Calculated properties

We ran r2SCAN+rVV10 on tricarbonyl(1,3-cyclohexadiene)ruthenium adsorbed on bare Co(0001) (non-dissociative adsorption, θ = 1.19 nm⁻²) and found that its closest bonding distance of adsorbate Ru to surface Co is 2.57 Å, its closest bonding distance of adsorbate O to surface Co is 2.16 Å, its closest bonding distance of adsorbate C to surface Co is 1.85 Å, its largest-magnitude change in Ru-C bond length on adsorption (signed) is 0.252 Å, its largest-magnitude change in C-O bond length on adsorption (signed) is 0.101 Å and its largest Δd(C-C) on adsorption is -0.014 Å.